{"formula": "Ba3TiO5 (barium titanium oxide)", "sg": "No. 152", "xc": "HSE06", "enthalpy of formation [eV per atom]": -2.92}
{"formula": "Hf2NbC2 (hafnium niobium carbide)", "sg": "No. 15", "xc": "r²SCAN", "enthalpy of formation [eV per atom]": -0.80}
{"formula": "Yb2ScTaO6 (ytterbium scandium tantalum oxide)", "sg": "No. 146", "xc": "r²SCAN", "enthalpy of formation [eV per atom]": -3.42}
{"formula": "Ba24CuHf5O36", "sg": "P-1", "xc": "r²SCAN0", "enthalpy of formation [eV per atom]": -2.97}
{"formula": "MnTi2O6 (manganese titanium oxide)", "sg": "No. 141", "xc": "r²SCAN", "enthalpy of formation [eV per atom]": -2.84}
{"formula": "Y4As2Te3", "sg": "No. 164", "xc": "r²SCAN+rVV10", "enthalpy of formation [eV per atom]": -1.65}
{"formula": "PmCd2F7", "sg": "I4/m", "xc": "r²SCAN+rVV10", "enthalpy of formation [eV per atom]": -3.28}
{"formula": "In18GeSb6S35", "sg": "No. 6", "xc": "HSEsol", "enthalpy of formation [eV per atom]": -0.52}
{"formula": "As", "sg": "P-3m1", "experiment": "As (yellow): formation enthalpy 14.6 kJ/mol, or 0.151 eV/atom (relative to gray arsenic)", "xc": "r²SCAN+rVV10", "enthalpy of formation [eV per atom]": 0.01}
{"formula": "Mg3KSbTe2", "sg": "No. 186", "xc": "r²SCAN", "enthalpy of formation [eV per atom]": -0.93}
{"formula": "TcAlGe (technetium aluminum germanide)", "sg": "No. 63", "xc": "r²SCAN", "enthalpy of formation [eV per atom]": -0.42}
{"formula": "CsAlAs4 (cesium aluminum arsenide)", "sg": "No. 62", "xc": "HSE06", "enthalpy of formation [eV per atom]": -0.40}
{"formula": "Sc7HfV7O32C", "sg": "No. 8", "xc": "r²SCAN", "enthalpy of formation [eV per atom]": -3.04}
{"formula": "Li2HfCl6", "sg": "R-3", "xc": "r²SCAN+D4", "enthalpy of formation [eV per atom]": -2.17}
{"formula": "TiGe (titanium germanide)", "sg": "No. 62", "xc": "r²SCAN", "enthalpy of formation [eV per atom]": -0.63}
{"formula": "HfTi4N", "sg": "C2/c", "xc": "r²SCAN", "enthalpy of formation [eV per atom]": -0.69}
{"formula": "Ti2V5W2HgCd4", "sg": "P4/mmm", "case": "no spin", "xc": "r²SCAN", "enthalpy of formation [eV per atom]": -0.01}
{"formula": "Ac3Bi2Ga3O12 (actinium bismuth gallium oxide)", "sg": "No. 230", "xc": "r²SCAN", "enthalpy of formation [eV per atom]": -2.50}
{"formula": "Ti4RbGeO2Te2", "sg": "No. 123", "xc": "r²SCAN", "enthalpy of formation [eV per atom]": -1.67}
{"formula": "Ni6ZnGa5 intermetallic", "sg": "No. 187", "xc": "r²SCAN", "enthalpy of formation [eV per atom]": -0.35}
{"formula": "BaPbO2 (barium lead oxide)", "sg": "No. 14", "xc": "r²SCAN", "enthalpy of formation [eV per atom]": -2.06}
{"formula": "chalcopyrite MgGeAs2", "xc": "r²SCAN+rVV10", "enthalpy of formation [eV per atom]": -0.34}
{"formula": "Mg2TeS", "sg": "No. 62", "xc": "r²SCAN", "enthalpy of formation [eV per atom]": -1.29}
{"formula": "Pd5Cd intermetallic", "sg": "No. 12", "xc": "r²SCAN", "enthalpy of formation [eV per atom]": -0.18}
{"formula": "Ho3Sb5O12", "sg": "No. 217", "xc": "r²SCAN", "enthalpy of formation [eV per atom]": -2.44}
{"formula": "Ga3AlO6 (gallium aluminum oxide)", "sg": "No. 33", "xc": "r²SCAN+rVV10", "enthalpy of formation [eV per atom]": -2.44}
{"formula": "La3CBi", "sg": "No. 221", "xc": "r²SCAN+rVV10", "enthalpy of formation [eV per atom]": -0.66}
{"formula": "Hf8O15 (hafnium oxide)", "sg": "No. 1", "xc": "r²SCAN", "enthalpy of formation [eV per atom]": -3.66}
{"formula": "HoCuIn intermetallic", "sg": "No. 189", "xc": "r²SCAN", "enthalpy of formation [eV per atom]": -0.51}
{"formula": "La11AgAl6B60 (lanthanum silver aluminum boride)", "sg": "No. 123", "xc": "r²SCAN", "enthalpy of formation [eV per atom]": -0.57}
{"formula": "Li2AlB2 (lithium aluminum boride)", "sg": "No. 65", "xc": "r²SCAN", "enthalpy of formation [eV per atom]": -0.05}
{"formula": "Mo3Ni11C2 (molybdenum nickel carbide)", "sg": "No. 65", "xc": "r²SCAN", "enthalpy of formation [eV per atom]": 0.18}